Simulation summary

ZnAl2Ir2O7 (space group R3m), (10-11)-oriented surface; DFT-r2SCAN (remark: may be polar); surface energy per unit area: 2.1 J m⁻²
matlockite (lead chloride fluoride) (space group P4/nmm); HSE06+D3; ΔEf: -1.9 eV per atom; vs lab value: formation enthalpy -534.7 kJ/mol (298 K)